First-principles data

Gd2 O5 Zr1 [Cmcm] was studied in r2SCAN, where its volume equals 16.2 Å³ per atom.
Ga1 Ir1 Pt1 S2 Te1 [P2$_{1}$] was studied in HSE06, where its formation energy equals -0.54 eV per atom.